Calculated properties

formula & system & theory & shortest O-Ir distance (adsorbate O, surface Ir) [Å] & length of the O–H bond in the adsorbed state [Å] \\
\hline
OH on the (111) surface of iridium precovered with 2.9 PF$_{3}$ species per nm² & 1.03 nm² cell & rev-vdW-DF2 & 2.15 & 0.98 \\